First-principles data

Q: What does DFT (PBEsol) give for MnBa₂HgO₄ (No. 123)?
A: The atomic volume is 18 Å3/atom.

Q: What does HSE06@PBE give for Bi₂AuAgK₄ (No. 12) (+1% equibiaxial strain in (100))?
A: The theoretical Eg^dir is 1.613 eV.